First-principles data

r2SCAN meta-GGA run on low-density amorphous InGaZnO4 (5.24 g/cm³), Ga atom (bonded to 4 O; 3.81 Å from the defect) at an O vacancy (charge +2; the missing O was bonded to 1 In, 1 Ga and 1 Zn; nearest metals In at 1.8 Å, Zn at 2.1 Å, Ga at 2.5 Å, Zn at 2.8 Å and Zn at 3.1 Å) (remark: such values missed their lab check; a learned potential made the glass; includes a lasting rearrangement of the glass) finished: C_Q(⁷¹Ga) = 22.6 MHz, electric field gradient asymmetry parameter = 0.73